Calculated properties

Cu at the Σ9 (114)[1-10] symmetric tilt boundary in face-centred cubic Ir, substituting for Ir, 0.8 solute atoms per nm²; PBEsol + Landauer transport (remark: the same calculation in r2SCAN missed its lab check on pure metals' clean boundaries; a lower structure may exist; may not be converged); ΔRA relative to the clean boundary 0.012 fΩ m²; RA 0.555 fΩ m²; 1 − T̄ (T̄ = mean electron transmission probability) 53.4 %; conductance per area from the Landauer formula 0.9611 ×10¹⁵ S/m²